Computed values

r2SCAN predicts that the (171) surface of Ti2CuGe4 (Cmcm) has a surface energy per unit area of 1.30 J m-2.